Simulation summary

bare Ru(0001), Al atom (bonded to 3 Ru of the surface) of the adsorbed product of the step AlMe2* → AlMe* + Me* (earlier: AlMe3 monomer dissociates at its bond to Me), coverage 0.99 per nm² / RPBE ΔSCF on r²SCAN+rVV10 geometries (remark: not checked against measurements; one Me had left the Al atom beforehand, which the equation doesn't show; the product may have lower forms) / core-level Al 2p3/2 binding-energy shift (relative to Al bonded to 3 C in gaseous AlMe3, after adding the adsorbate-free surface's work function): -2.38 eV
hydroxyl-terminated alpha-Al₂O₃(11̄02) with 4.1 terminal and 4.1 bridging OH groups per square nanometer, surface Al atom (bonded to 5 O, and to Cl of the adsorbate; 1.6 Å below the adsorbate-free surface's top heavy atom) beside reacted SiH2Cl2 (split into ClH2Si (on O) and Cl (on Al)), surface concentration Γ = 0.82 nm⁻² / r²SCAN ΔSCF on r²SCAN+rVV10 geometries (remark: its lab check passed, but had no case like this; other products may be lower) / ΔE_B(Al 2p3/2) relative to the substrate line: 0.32 eV / Al 2p3/2 XPS shift due to initial-state effects, measured from the substrate's own peak: 0.26 eV / relaxation contribution to the Al 2p3/2 chemical shift with respect to the substrate peak: 0.06 eV
amorphous Ta₂O₅ surface at a coverage of 4.7 OH per nm², Al atom (in CH3AlCl; bonded to C and Cl, and to 3 O of the surface) of the adsorbed product of the step O-H* + AlMe2Cl → O-AlMeCl* + CH4, surface concentration Γ = 0.79 nm⁻² / PBEsol ΔSCF on r²SCAN+rVV10 geometries (remark: not checked against measurements; one small patch, and a learned potential made the glass; the surface is metastable, as it has a lower form; the product may have lower forms) / Al 2p3/2 core-electron binding energy shift (ΔCEBE) relative to Al attached to 2 C and Cl in an isolated (CH3)2AlCl molecule: -2.08 eV
(0001)-oriented β-Si₃N₄ with surface concentrations of 6.0 × 10¹⁴ OH/cm² and 6.0 × 10¹⁴ NH/cm², Al atom (bonded to 2 C and Cl, and to O of the surface) of intact adsorbed AlMe2Cl, surface concentration Γ = 0.67 nm⁻² / HSE06 ΔSCF on r²SCAN+rVV10 geometries (remark: not checked against measurements; the surface is metastable, as it has a lower form; a bond of the surface opens) / Al 2p3/2 core-electron binding energy shift (ΔCEBE) relative to Al attached to 2 C and Cl in an isolated (CH3)2AlCl molecule: -2.47 eV
Cl–Si(100)(2×1) with one Si–Cl bond per dimer atom, Al atom (bonded to H and 2 C, and to Cl of the surface) of intact adsorbed AlHMe2, surface concentration Γ = 0.85 nm⁻² / r²SCAN ΔSCF on r²SCAN+rVV10 geometries (remark: not checked against measurements; at best metastable, as a reacted form is lower) / core-level Al 2p3/2 binding-energy shift (relative to Al bonded to H and 2 C in gaseous AlHMe2): -1.77 eV / initial-state part of the Al 2p3/2 shift (relative to Al bonded to H and 2 C in gaseous AlHMe2): 0.12 eV / final-state (screening) part of the Al 2p3/2 shift (relative to Al bonded to H and 2 C in gaseous AlHMe2): -1.89 eV
F-covered AlN(0001) (3 F per 4 topmost Al), surface Al atom (bonded to 3 N and F; 1.8 Å below the adsorbate-free surface's top heavy atom; Al-N 1.87 to 1.93 Å, Al-F 1.91 Å) beside intact adsorbed Hf(NMe2)4, surface concentration Γ = 1.00 nm⁻² / r²SCAN ΔSCF on r²SCAN+rVV10 geometries (remark: its lab check passed, but had no case like this; the slab has an unscreened polarization field; partly dissociated, with a bond stretched by over 18%; the slab's own field lowers the top's lines by roughly 0.55 eV against the substrate's; a bond of the surface opens) / ΔE_B(Al 2p3/2) relative to the substrate line: 0.78 eV / Al 2p3/2 XPS shift due to initial-state effects, measured from the substrate's own peak: 0.61 eV